First-principles data

r2SCAN + spin-orbit coupling gives n-type carriers in In3AgAs2S2 (P-4m2) (remark: The undoped crystal's own electrons and holes change the coefficient by 10 μV/K or more up to 10¹⁸ per cm³ at 600 K and up to 10¹⁹ at 900 K, and the second set's often at heavier doping and lower temperature too. Those values hang on the gap, and on giving electrons and holes the same relaxation time. r2SCAN usually makes a gap too narrow. HSE06 gives these bands a gap of 0.66 eV) a highest power factor over relaxation time (300 K) of 0.74 ×10¹⁰ W/(m K² s), a highest power factor over relaxation time (600 K) of 2.2 ×10¹⁰ W/(m K² s) and a highest power factor over relaxation time (900 K) of 4.5 ×10¹⁰ W/(m K² s).
DFT-r2SCAN predicts that Li2CaHfF8 (I-4) (at 300 K) has a lattice thermal conductivity of 3.9 W/(m K), an isotopically pure lattice thermal conductivity of 4.0 W/(m K), a lattice thermal conductivity in 100 nm grains of 2.8 W/(m K), a lattice thermal diffusivity of 1.3 mm²/s, an isochoric heat capacity of 3.01 MJ/(m³ K) and a heat capacity weighted anharmonic linewidth percent of frequency of 2.7.
r2SCAN+U and HSE06 predicts that SnGeVO6 (P42nm) has an electronic permittivity of 4.92, an ionic permittivity of 22.9, a refractive index of 2.22, a birefringence of 0.111, a reflectance below the gap of 0.143 and an electronic polarisability of 12.6 Å³ per formula unit.
r2SCAN and r2SCAN+rVV10 gives H5O7InP2 (P63mc) a largest electrons' part of the Pockels coefficient of 0.24 pm/V.
r2SCAN+U gives LiMnO(PO4) (P-1) a rms displacement along one axis at 0 K (Li) of 0.105 Å, a rms displacement along one axis at 0 K (Mn) of 0.035 Å, a rms displacement along one axis at 0 K (P) of 0.038 Å and a rms displacement along one axis at 0 K (O) of 0.055 Å.
r2SCAN+U and HSE06 gives VAlInF6 (P312) an electronic permittivity of 2.37, an ionic permittivity of 8.31, a refractive index of 1.54, a birefringence of 0.001, a reflectance below the gap of 0.045 and an electronic polarisability of 10.6 Å³ per formula unit.
DFT-r2SCAN predicts that Hf4BN3 (Pm-3m) has a formation energy of -1.67 eV per atom.
DFT-r2SCAN gives nadorite (PbSbO2Cl) (temp. 300 K) a median speed (heat carriers along the best direction) of 1.8 km/s and a median lifetime (heat carriers along the best direction) of 2.5 ps.
DFT-HSE06 gives Sr6CaSnB6O18 (R-3) an electronic permittivity of 2.91, a refractive index of 1.70, a birefringence of 0.009, a reflectance below the gap of 0.068 and an electronic polarisability of 37.3 Å³ per formula unit.
HSE06 + spin-orbit coupling predicts that holes in the valence band of GaNaCl4 (P212121) (remark: The holes are so heavy that they may hop rather than move in bands, which the calculation assumes) has a Seebeck coefficient at 900 K (doping 1e+18 per cm³) of 834 μV/K, a Seebeck coefficient at 900 K (doping 1e+19 per cm³) of 636 μV/K, a Seebeck coefficient at 900 K (doping 1e+20 per cm³) of 438 μV/K and a Seebeck coefficient at 900 K (doping 1e+21 per cm³) of 241 μV/K.
DFT-r2SCAN gives ordered HfAs0.5P0.5 (P63/mmc) a resistivity rise at 300 K of 0.37 % per K, a resistivity at 77 K of 4.2 μΩ cm, a resistivity of 8nm wire along best of three axes at 300 K of 50 μΩ cm, a current weighted mean free path at 300 K of 13 nm, a Drude lifetime at 300 K of 20 fs and an electronic thermal conductivity by Wiedemann Franz at 300 K of 29 W/(m K).
DFT-r2SCAN gives CrBeSm3S7 (P63) (temp. 300 K) a median speed (heat carriers along the worst direction) of 1.7 km/s and a median lifetime (heat carriers along the worst direction) of 20 ps.
HSE06 + spin-orbit coupling predicts that holes in the valence band of AlZnAg2F7 (Imma) (remark: The holes are so heavy that they may hop rather than move in bands, which the calculation assumes) has a highest power factor over relaxation time (300 K) of 3.7 ×10¹⁰ W/(m K² s), a highest power factor over relaxation time (600 K) of 3.2 ×10¹⁰ W/(m K² s) and a highest power factor over relaxation time (900 K) of 2.8 ×10¹⁰ W/(m K² s).
As measured, Al2CaSiO6 (clinopyroxene, C2/c) has a refractive index of 1.71 (at 589 nm, least principal value). DFT-HSE06 gives Al2CaSiO6 (Cc) an electronic permittivity of 2.92, a refractive index of 1.71, a birefringence of 0.031, a reflectance below the gap of 0.068 and an electronic polarisability of 9.80 Å³ per formula unit.
HSE06 + spin-orbit coupling gives Tl3BSe3 (P21/m) a undoped conductivity over relaxation time (best conducting, 600 K) of 0.00020 ×10¹⁸ per Ω m s, a undoped conductivity over relaxation time (best conducting, 900 K) of 0.013 ×10¹⁸ per Ω m s, a undoped conductivity over relaxation time (second, 600 K) of 0.00019 ×10¹⁸ per Ω m s, a undoped conductivity over relaxation time (second, 900 K) of 0.012 ×10¹⁸ per Ω m s, a undoped conductivity over relaxation time (third, 600 K) of 8.7e-05 ×10¹⁸ per Ω m s and a undoped conductivity over relaxation time (third, 900 K) of 0.0057 ×10¹⁸ per Ω m s.
HSE06 + spin-orbit coupling predicts that electrons in Ba3Zn6Si4TeO20 (C2/m) has a Seebeck coefficient at 300 K (doping 1e+18 per cm³) of -386 μV/K, a Seebeck coefficient at 300 K (doping 1e+19 per cm³) of -197 μV/K and a Seebeck coefficient at 300 K (doping 1e+20 per cm³) of -61 μV/K.
r2SCAN + spin-orbit coupling gives electrons in CuInZrSe3 (Cmcm) (remark: The undoped crystal's own electrons and holes change the coefficient by 10 μV/K or more up to 10¹⁹ per cm³ at 600 K and up to 10²⁰ at 900 K, and the second set's often at heavier doping and lower temperature too. Those values hang on the gap, and on giving electrons and holes the same relaxation time. r2SCAN usually makes a gap too narrow. HSE06 gives these bands a gap of 0.78 eV) a Seebeck coefficient at 300 K (doping 1e+18 per cm³) of -560 μV/K, a Seebeck coefficient at 300 K (doping 1e+19 per cm³) of -367 μV/K, a Seebeck coefficient at 300 K (doping 1e+20 per cm³) of -197 μV/K and a Seebeck coefficient at 300 K (doping 1e+21 per cm³) of -40 μV/K.
r2SCAN+rVV10 gives TlK2Br3 (Immm) a mean on site force constant (K) of 32 N/m, a mean on site force constant (Tl) of 27 N/m and a mean on site force constant (Br) of 30 N/m.
r2SCAN+U predicts that VNb6Rb2Cl18 (R-3) (temp. 600 K) has a lattice thermal conductivity (a) of 0.64 W/(m K), a lattice thermal conductivity (b) of 0.64 W/(m K) and a lattice thermal conductivity (c) of 0.72 W/(m K).
DFT-r2SCAN predicts that AgInF4 (P21/c) has a nearest neighbours (In–F) of 2.03 Å and a nearest neighbours (Ag–F) of 2.31 Å.
DFT-r2SCAN predicts that wurtzite-stannite ZnAg2GeS4 has an elastic constant (C11) of 92.6 GPa, an elastic constant (C12) of 46.8 GPa, an elastic constant (C13) of 36.5 GPa, an elastic constant (C22) of 96.1 GPa, an elastic constant (C23) of 55.3 GPa and an elastic constant (C33) of 117 GPa.
r2SCAN+rVV10 gives PbFCl-type BaIF a mean on site force constant (Ba) of 83 N/m, a mean on site force constant (I) of 45 N/m and a mean on site force constant (F) of 52 N/m.
DFT-r2SCAN predicts that Ga5Ac3PbO14 (P321) has a mean on site force constant (Pb) of 376 N/m, a mean on site force constant (Ga) of 364 N/m, a mean on site force constant (Ac) of 164 N/m and a mean on site force constant (O) of 204 N/m.
HSE06 + spin-orbit coupling predicts that n-type carriers in CsSH (I4/m) has a Seebeck coefficient at 900 K (doping 1e+18 per cm³) of -617 μV/K, a Seebeck coefficient at 900 K (doping 1e+19 per cm³) of -420 μV/K, a Seebeck coefficient at 900 K (doping 1e+20 per cm³) of -234 μV/K and a Seebeck coefficient at 900 K (doping 1e+21 per cm³) of -97 μV/K.